barium strontium calcium selenide BaSr2CaSe4 (space group #65), +1.5% equibiaxial strain in (010), other strain components zero by TPSSh -> calculated minimum direct band gap 2.792 eV
CsK3Au2Bi2 (space group Pm) by r2SCAN50 -> calculated minimum direct band gap 3.124 eV
Au2WS4 (space group I-42m) by DD-r2SCANH -> calculated minimum direct band gap 2.080 eV
SiS2 (space group #33) by HISS -> calculated minimum direct band gap 4.927 eV